{"formula": "AlRu2Sc3(101) surface", "sg": "P4/mmm, No. 123", "case": "12.3 Å thick film", "xc": "rev-vdW-DF2", "workfunction [eV]": 3.96}
{"formula": "MgBa3Ge2(010) surface", "sg": "Ibam, No. 72", "case": "7.7 Å thick film", "xc": "DFT (PBEsol)", "remark": "doubtful", "workfunction [eV]": 1.83}
{"formula": "PdRh2Mg6(10-10) surface", "sg": "P-3m1, No. 164", "case": "7.8 Å thick film", "xc": "DFT-LDA", "workfunction [eV]": 4.00}
{"formula": "Ni3Nb", "case": "slab model of the (001) surface, ca. 14 Å thick, outermost niobium exchanged for tantalum", "xc": "SOGGA", "workfunction [eV]": 4.40}
{"formula": "SnNi8As2(100) surface", "sg": "P-1, No. 2", "case": "4.1 Å thick film", "xc": "MS-PBEl", "workfunction [eV]": 4.49}
{"formula": "Al5Co4Mn(110) surface", "sg": "P4/mmm, No. 123", "case": "8.0 Å thick film", "xc": "vdW-DF-C09", "workfunction [eV]": 4.74}
{"formula": "IrGeSe(001) surface", "sg": "P2_1, No. 4", "case": "14.2 Å thick film", "xc": "OFR2", "workfunction [eV]": 4.67}
{"formula": "NbRhAs2", "sg": "Pnma", "case": "(100) surface, 8.5 Å film", "xc": "DFT (PBEsol)", "workfunction [eV]": 4.69}
{"formula": "AgPtSc(001) surface", "sg": "P4/nmm, No. 129", "case": "8.7 Å thick film", "xc": "DFT-LDA", "workfunction [eV]": 4.97}
{"formula": "LiTaRuSi", "sg": "F-43m", "case": "(110) surface, 10.6 Å film", "xc": "DFT (PBEsol)", "workfunction [eV]": 3.68}
{"formula": "Sc3IrGa5", "sg": "P-62m", "case": "(10-10) surface, 22.8 Å film", "xc": "HISS", "workfunction [eV]": 3.75}
{"formula": "MoTi(010) surface", "sg": "Pmmn, No. 59", "case": "14.1 Å thick film", "xc": "HSE06 hybrid DFT", "workfunction [eV]": 3.35}
{"formula": "Au2Mg4Ca(001) surface", "sg": "P4_2/mnm, No. 136", "case": "8.9 Å thick film", "xc": "HSE06 hybrid DFT", "workfunction [eV]": 3.55}
{"formula": "Pt4BaSi4(001) surface", "sg": "I4/m, No. 87", "case": "9.2 Å thick film", "xc": "optB88-vdW", "workfunction [eV]": 4.23}
{"formula": "Zn2Hf3(101) surface", "sg": "P4/mmm, No. 123", "case": "9.5 Å thick film", "xc": "WC", "workfunction [eV]": 3.49}
{"formula": "Ti3WNi2", "sg": "P4/mmm", "case": "(101) surface, 11.7 Å film", "xc": "HSE06 hybrid DFT", "workfunction [eV]": 4.05}